* Li₂VNbO₆ (R3̄, No. 148): GGA-PBE (remark: without LO-TO splitting) highest-frequency Γ mode without LO–TO splitting 839 1/cm
* In₃BP₄ (P4̄3m, No. 215), P = 1 GPa: GGA-PBEsol (remark: doubtful) directionally averaged hole effective mass (harmonic mean) 0.468 m₀
* NbWRu₂O₈ (P2/m, No. 10): GGA-PBE cell parameter a 4.827 Å, b lattice parameter 2.913 Å, c lattice constant 9.639 Å, density ρ 7.435 g cm⁻³, average nearest-neighbour interatomic distance 1.991 Å, β (conventional cell) 90.28 deg
* Y2Mn2O7 (Fd-3m), spins ferromagnetic: GGA-PBEsol E_form -2.72 eV per atom
* ordered ZrS₀.₅Te₁.₅ (P3̄m1, No. 164), in the unit cell of Mo₂STe₃: DFT-LDA (remark: doubtful) DOS within ~0.4 eV of E_F 0.881 states/eV per atom
* InAl2As3 (I-4m2): LAK (remark: doubtful: it includes the strain energy of another functional's geometry) E_form -0.51 eV per atom
* CaHfFe₄ (F4̄3m, No. 216): MACE-MPA-0 (machine-learned potential) (remark: without LO-TO splitting) highest-frequency Γ mode without LO–TO splitting 237 1/cm
* K₂TaNbO₆ (R3m, No. 160), (0001)-plane biaxial strain: +0.75%: GGA-PBE (remark: doubtful) directionally averaged hole effective mass (harmonic mean) 1.655 m₀